crystal	case	method	remark	ω_shear (rigid layers) [cm-1]	rigid-layer compressional mode frequency [cm-1]
a parallel bilayer of CdI2 in AbC AbC stacking	sites lettered from the bottom, anions in capitals	optB86b-vdW	not checked against measurements	12.0	22.4